crystal & symmetry & theory & result \\
\hline
Pd2 S3 Tl1 & R-3m & r2SCAN+rVV10 & lowest zone-centre optical mode frequency 43 cm-1; max. Gamma-point phonon frequency (incl. LO/TO splitting) 336 cm-1 \\
stannite-type Cu2HgGeS4 & - & r2SCAN+rVV10 & lowest zone-centre optical mode frequency 42 cm-1; max. Gamma-point phonon frequency (incl. LO/TO splitting) 388 cm-1 \\
defect chalcopyrite cadmium selenogallate & - & r2SCAN+rVV10 & lowest zone-centre optical mode frequency 65 cm-1; max. Gamma-point phonon frequency (incl. LO/TO splitting) 274 cm-1 \\
K2Na(BF4)3 & P213 & r2SCAN+rVV10 & lowest zone-centre optical mode frequency -32 cm-1; max. Gamma-point phonon frequency (incl. LO/TO splitting) 1157 cm-1 \\
Al1 B2 O12 P3 & Cc & r2SCAN+rVV10 & lowest zone-centre optical mode frequency 118 cm-1; max. Gamma-point phonon frequency (incl. LO/TO splitting) 1259 cm-1 \\
GaPO4 & C2221 & r2SCAN+rVV10 & lowest zone-centre optical mode frequency 71 cm-1; max. Gamma-point phonon frequency (incl. LO/TO splitting) 1207 cm-1 \\
NaLiZn2P2 & P63mc & r2SCAN+rVV10 & lowest zone-centre optical mode frequency 42 cm-1; max. Gamma-point phonon frequency (incl. LO/TO splitting) 458 cm-1; average frequency ω_avg of the polar lattice vibrations 170 cm-1 \\
Cl1 S1 Zr1 & Pmmn & r2SCAN+rVV10 & lowest zone-centre optical mode frequency 86 cm-1; highest Γ-point phonon frequency without LO–TO splitting 363 cm-1 \\
Br4 I2 Pb3 & P-3m1 & r2SCAN+rVV10 & lowest zone-centre optical mode frequency 15 cm-1; max. Gamma-point phonon frequency (incl. LO/TO splitting) 140 cm-1; smallest eigenvalue of the total (electronic + ionic) static dielectric tensor 5.27 \\
Cs1 S2 Sc1 & P63/mmc & r2SCAN+rVV10 & lowest zone-centre optical mode frequency 51 cm-1; max. Gamma-point phonon frequency (incl. LO/TO splitting) 369 cm-1 \\
Ag2 Te4 Th1 Tl2 & C2/m & r2SCAN+rVV10 & lowest zone-centre optical mode frequency 30 cm-1; highest phonon frequency 156 cm-1 \\
stannous chlorofluoride (SnClF) & P4/nmm & r2SCAN+rVV10 & lowest zone-centre optical mode frequency -86 cm-1; max. Gamma-point phonon frequency (incl. LO/TO splitting) 368 cm-1 \\
Al1 As4 Cu1 Ge2 & I-4 & r2SCAN+rVV10 & lowest zone-centre optical mode frequency 80 cm-1; max. Gamma-point phonon frequency (incl. LO/TO splitting) 372 cm-1 \\
Bi1 Sb1 Se2 Te1 & P21/m & r2SCAN+rVV10 & lowest zone-centre optical mode frequency 39 cm-1; max. Gamma-point phonon frequency (incl. LO/TO splitting) 192 cm-1; average frequency ω_avg of the polar lattice vibrations 67 cm-1 \\
Hg2 Si1 Te4 & I-4 & r2SCAN+rVV10 & lowest zone-centre optical mode frequency 32 cm-1; max. Gamma-point phonon frequency (incl. LO/TO splitting) 373 cm-1 \\
S6 Ti2 Zr1 & C2/m & r2SCAN+D4 & lowest zone-centre optical mode frequency 65 cm-1; max. Gamma-point phonon frequency (incl. LO/TO splitting) 384 cm-1 \\